Calculations on LuSnSbO6 (No. 149) with DFT (r2SCAN) yield a r2SCAN-BTE κl ∥ a at room temperature of 15.34 W m⁻¹ K⁻¹, a lattice thermal conductivity along the b axis at room temperature (BTE, r2SCAN) of 15.34 W m⁻¹ K⁻¹, a lattice contribution to the c-axis thermal conductivity at room temperature from Boltzmann transport theory at the r2SCAN level of 12.83 W m⁻¹ K⁻¹, a cutoff MFP giving half of the total lattice thermal conductivity at room temperature by the BTE with the r2SCAN meta-GGA of 77.6 nm, a lattice contribution to the thermal conductivity at room temperature (directional average, single isotope per element, r2SCAN + BTE) of 14.63 W m⁻¹ K⁻¹ and a four-phonon scattering fraction for heat-carrying modes at room temperature from the Boltzmann transport equation with r2SCAN of 3.4 %.

With DFT (r2SCAN), we obtain for KGdTe2 (R-3m) (remark: without scattering by spins) a r2SCAN-BTE κl ∥ a at room temperature of 3.38 W m⁻¹ K⁻¹, a lattice thermal conductivity along the b axis at room temperature (BTE, r2SCAN) of 3.38 W m⁻¹ K⁻¹, a lattice contribution to the c-axis thermal conductivity at room temperature from Boltzmann transport theory at the r2SCAN level of 1.60 W m⁻¹ K⁻¹, a lattice contribution to the thermal conductivity at room temperature (directional average, single isotope per element, r2SCAN + BTE) of 2.84 W m⁻¹ K⁻¹ and a phonon thermal conductivity κph in the direction where it is highest, from the Boltzmann equation with r2SCAN at room temperature of 3.38 W m⁻¹ K⁻¹.

With r2SCAN+rVV10, we obtain for wurtzite MgTe a r2SCAN-BTE κl ∥ a at room temperature of 12.58 W m⁻¹ K⁻¹, a lattice thermal conductivity along the b axis at room temperature (BTE, r2SCAN) of 12.58 W m⁻¹ K⁻¹, a lattice contribution to the c-axis thermal conductivity at room temperature from Boltzmann transport theory at the r2SCAN level of 15.16 W m⁻¹ K⁻¹, a cutoff MFP giving half of the total lattice thermal conductivity at room temperature by the BTE with the r2SCAN meta-GGA of 102.8 nm, a lattice contribution to the thermal conductivity at room temperature (directional average, single isotope per element, r2SCAN + BTE) of 14.01 W m⁻¹ K⁻¹ and a four-phonon scattering fraction for heat-carrying modes at room temperature from the Boltzmann transport equation with r2SCAN of 20.8 %.

Calculations on SrPbO2 (No. 11) with r2SCAN+rVV10 yield a r2SCAN-BTE κl ∥ a at room temperature of 3.83 W m⁻¹ K⁻¹, a lattice thermal conductivity along the b axis at room temperature (BTE, r2SCAN) of 8.52 W m⁻¹ K⁻¹, a lattice contribution to the c-axis thermal conductivity at room temperature from Boltzmann transport theory at the r2SCAN level of 1.37 W m⁻¹ K⁻¹, a cutoff MFP giving half of the total lattice thermal conductivity at room temperature by the BTE with the r2SCAN meta-GGA of 24.2 nm, a four-phonon scattering fraction for heat-carrying modes at room temperature from the Boltzmann transport equation with r2SCAN of 4.6 % and a phonon thermal conductivity κph in the direction where it is highest, from the Boltzmann equation with r2SCAN at room temperature of 8.52 W m⁻¹ K⁻¹.

With DFT (r2SCAN), we obtain for Y3GaS6 (R3) a r2SCAN-BTE κl ∥ a at room temperature of 1.37 W m⁻¹ K⁻¹, a lattice thermal conductivity along the b axis at room temperature (BTE, r2SCAN) of 1.37 W m⁻¹ K⁻¹, a lattice contribution to the c-axis thermal conductivity at room temperature from Boltzmann transport theory at the r2SCAN level of 1.44 W m⁻¹ K⁻¹, a cutoff MFP giving half of the total lattice thermal conductivity at room temperature by the BTE with the r2SCAN meta-GGA of 16.9 nm, a lattice contribution to the thermal conductivity at room temperature (directional average, single isotope per element, r2SCAN + BTE) of 1.40 W m⁻¹ K⁻¹ and a four-phonon scattering fraction for heat-carrying modes at room temperature from the Boltzmann transport equation with r2SCAN of 13.0 %.

With DFT (r2SCAN), we obtain for Cu2InAlTe4 (No. 82) a r2SCAN-BTE κl ∥ a at room temperature of 7.61 W m⁻¹ K⁻¹, a lattice thermal conductivity along the b axis at room temperature (BTE, r2SCAN) of 7.61 W m⁻¹ K⁻¹, a lattice contribution to the c-axis thermal conductivity at room temperature from Boltzmann transport theory at the r2SCAN level of 7.07 W m⁻¹ K⁻¹, a cutoff MFP giving half of the total lattice thermal conductivity at room temperature by the BTE with the r2SCAN meta-GGA of 152.5 nm, a lattice contribution to the thermal conductivity at room temperature (directional average, single isotope per element, r2SCAN + BTE) of 7.54 W m⁻¹ K⁻¹ and a four-phonon scattering fraction for heat-carrying modes at room temperature from the Boltzmann transport equation with r2SCAN of 15.5 %.

With DFT (r2SCAN), we obtain for Rb2Sb4O11 (No. 12) a r2SCAN-BTE κl ∥ a at room temperature of 1.73 W m⁻¹ K⁻¹, a lattice thermal conductivity along the b axis at room temperature (BTE, r2SCAN) of 2.05 W m⁻¹ K⁻¹, a lattice contribution to the c-axis thermal conductivity at room temperature from Boltzmann transport theory at the r2SCAN level of 2.23 W m⁻¹ K⁻¹, a cutoff MFP giving half of the total lattice thermal conductivity at room temperature by the BTE with the r2SCAN meta-GGA of 7.3 nm, a lattice contribution to the thermal conductivity at room temperature (directional average, single isotope per element, r2SCAN + BTE) of 2.03 W m⁻¹ K⁻¹ and a four-phonon scattering fraction for heat-carrying modes at room temperature from the Boltzmann transport equation with r2SCAN of 13.0 %.

With r2SCAN+rVV10, we obtain for Ca2In2SeS4 (P-3m1) a r2SCAN-BTE κl ∥ a at room temperature of 9.90 W m⁻¹ K⁻¹, a lattice thermal conductivity along the b axis at room temperature (BTE, r2SCAN) of 9.90 W m⁻¹ K⁻¹, a lattice contribution to the c-axis thermal conductivity at room temperature from Boltzmann transport theory at the r2SCAN level of 2.05 W m⁻¹ K⁻¹, a cutoff MFP giving half of the total lattice thermal conductivity at room temperature by the BTE with the r2SCAN meta-GGA of 40.1 nm, a lattice contribution to the thermal conductivity at room temperature (directional average, single isotope per element, r2SCAN + BTE) of 7.36 W m⁻¹ K⁻¹ and a four-phonon scattering fraction for heat-carrying modes at room temperature from the Boltzmann transport equation with r2SCAN of 10.6 %.

Calculations on ScSbSe3 (No. 11) with r2SCAN+D4 yield a r2SCAN-BTE κl ∥ a at room temperature of 4.32 W m⁻¹ K⁻¹, a lattice thermal conductivity along the b axis at room temperature (BTE, r2SCAN) of 6.32 W m⁻¹ K⁻¹, a lattice contribution to the c-axis thermal conductivity at room temperature from Boltzmann transport theory at the r2SCAN level of 0.90 W m⁻¹ K⁻¹, a four-phonon scattering fraction for heat-carrying modes at room temperature from the Boltzmann transport equation with r2SCAN of 4.5 %, a cutoff MFP giving half of the total lattice thermal conductivity at room temperature by the BTE with the r2SCAN meta-GGA of 59.0 nm and a lattice contribution to the thermal conductivity at room temperature (directional average, single isotope per element, r2SCAN + BTE) of 3.89 W m⁻¹ K⁻¹.

Calculations on Cd2GeSiAs4 (No. 82) with r2SCAN+rVV10 yield a r2SCAN-BTE κl ∥ a at room temperature of 7.11 W m⁻¹ K⁻¹, a lattice thermal conductivity along the b axis at room temperature (BTE, r2SCAN) of 7.11 W m⁻¹ K⁻¹, a lattice contribution to the c-axis thermal conductivity at room temperature from Boltzmann transport theory at the r2SCAN level of 6.37 W m⁻¹ K⁻¹, a cutoff MFP giving half of the total lattice thermal conductivity at room temperature by the BTE with the r2SCAN meta-GGA of 210.9 nm, a lattice contribution to the thermal conductivity at room temperature (directional average, single isotope per element, r2SCAN + BTE) of 6.95 W m⁻¹ K⁻¹ and a four-phonon scattering fraction for heat-carrying modes at room temperature from the Boltzmann transport equation with r2SCAN of 15.0 %.

With r2SCAN+rVV10, we obtain for Ba2ZnSe3 (No. 62) a r2SCAN-BTE κl ∥ a at room temperature of 1.20 W m⁻¹ K⁻¹, a lattice thermal conductivity along the b axis at room temperature (BTE, r2SCAN) of 2.15 W m⁻¹ K⁻¹, a lattice contribution to the c-axis thermal conductivity at room temperature from Boltzmann transport theory at the r2SCAN level of 1.22 W m⁻¹ K⁻¹, a cutoff MFP giving half of the total lattice thermal conductivity at room temperature by the BTE with the r2SCAN meta-GGA of 22.5 nm, a lattice contribution to the thermal conductivity at room temperature (directional average, single isotope per element, r2SCAN + BTE) of 1.54 W m⁻¹ K⁻¹ and a four-phonon scattering fraction for heat-carrying modes at room temperature from the Boltzmann transport equation with r2SCAN of 6.2 %.

Calculations on Nb2Se9 (No. 2) with r2SCAN+rVV10 yield a r2SCAN-BTE κl ∥ a at room temperature of 1.34 W m⁻¹ K⁻¹, a lattice thermal conductivity along the b axis at room temperature (BTE, r2SCAN) of 1.14 W m⁻¹ K⁻¹, a lattice contribution to the c-axis thermal conductivity at room temperature from Boltzmann transport theory at the r2SCAN level of 1.13 W m⁻¹ K⁻¹, a cutoff MFP giving half of the total lattice thermal conductivity at room temperature by the BTE with the r2SCAN meta-GGA of 24.8 nm, a lattice contribution to the thermal conductivity at room temperature (directional average, single isotope per element, r2SCAN + BTE) of 1.35 W m⁻¹ K⁻¹ and a four-phonon scattering fraction for heat-carrying modes at room temperature from the Boltzmann transport equation with r2SCAN of 16.5 %.